6H-SiC (P63mc), started as P63mc (form 2) | Tersoff (force field) | energy relative to the P63mc (form 1) structure: 0.00 meV/atom